Simulation summary

1. Al3NPAs (Imm2): PBEsol on HSE06 bands+SOC directionally averaged electron mobility at room temperature 948.1 cm²/Vs, average in-plane electron mobility at room temperature (strain plane) 801.8 cm²/Vs, μp at room temperature (isotropic average) 60.81 cm²/Vs, hole mobility at room temperature averaged over directions in the strained plane 80.05 cm²/Vs, hole mobility μh normal to the plane of strain at room temperature 22.34 cm²/Vs
2. MgCdS2 (P3m1), under uniaxial strain of -2% in the [1-100] direction: PBEsol on HSE06 bands+SOC directionally averaged electron mobility at room temperature 265.6 cm²/Vs, μe along the stress axis at room temperature 268.1 cm²/Vs, average μe perpendicular to the stress direction at room temperature 264.3 cm²/Vs, μp at room temperature (isotropic average) 23.69 cm²/Vs, hole mobility parallel to the applied stress at room temperature 46.49 cm²/Vs, mean transverse hole mobility μh (⊥ loading axis, T = 300 K) 12.29 cm²/Vs
3. ScInN2 (I4_1/amd), (001) in-plane biaxial strain of -0.75%: PBEsol on HSE06 bands+SOC directionally averaged electron mobility at room temperature 862.1 cm²/Vs, average in-plane electron mobility at room temperature (strain plane) 672.8 cm²/Vs, mobility of electrons along the normal to the strained plane at room temperature 1241 cm²/Vs
4. CsK2Sb (Fm-3m): PBEsol on HSE06 bands+SOC directionally averaged electron mobility at room temperature 233.7 cm²/Vs, average in-plane electron mobility at room temperature (strain plane) 233.7 cm²/Vs, mobility of electrons along the normal to the strained plane at room temperature 233.7 cm²/Vs
5. bct Si (I4/mmm): PBEsol on HSE06 bands+SOC (remark: doubtful) directionally averaged electron mobility at room temperature 1391 cm²/Vs, mobility of electrons within the basal plane at room temperature 1649 cm²/Vs, μn (∥ c, T = 300 K) 876.0 cm²/Vs, μe along the stress axis at room temperature 876.0 cm²/Vs, average μe perpendicular to the stress direction at room temperature 1649 cm²/Vs, μp at room temperature (isotropic average) 803.2 cm²/Vs [expt.: Si (cubic, Fd-3m): electron mobility 1500 cm²/(V s) (298 K), hole mobility 480 cm²/(V s) (300 K); Si (diamond cubic, Fd-3m): electron mobility 1450 cm²/(V s) (approximate); Si (phase not stated): electron mobility 1350 cm²/(V s) (300 K, doping 1e15 cm-3)]
6. GaAl2BN4 (I-4), -1% biaxial strain in the (001) plane: PBEsol on HSE06 bands+SOC directionally averaged electron mobility at room temperature 507.0 cm²/Vs, average in-plane electron mobility at room temperature (strain plane) 570.6 cm²/Vs, mobility of electrons along the normal to the strained plane at room temperature 379.6 cm²/Vs, μp at room temperature (isotropic average) 81.22 cm²/Vs, hole mobility at room temperature averaged over directions in the strained plane 82.09 cm²/Vs, hole mobility μh normal to the plane of strain at room temperature 79.47 cm²/Vs
7. MgO (Fm-3m), +2.4% biaxial strain in the (110) plane: PBEsol on HSE06 bands+SOC directionally averaged electron mobility at room temperature 266.8 cm²/Vs, average in-plane electron mobility at room temperature (strain plane) 270.3 cm²/Vs, mobility of electrons along the normal to the strained plane at room temperature 259.8 cm²/Vs [expt.: unstrained MgO (Fm-3m): electron mobility 10 cm²/(V s)]
8. MgZrN2 (I4_1/amd), (001) in-plane biaxial strain of -1%: PBEsol on HSE06 bands+SOC directionally averaged electron mobility at room temperature 517.6 cm²/Vs, average in-plane electron mobility at room temperature (strain plane) 709.6 cm²/Vs, mobility of electrons along the normal to the strained plane at room temperature 133.5 cm²/Vs, μp at room temperature (isotropic average) 170.9 cm²/Vs, hole mobility at room temperature averaged over directions in the strained plane 209.9 cm²/Vs, hole mobility μh normal to the plane of strain at room temperature 92.91 cm²/Vs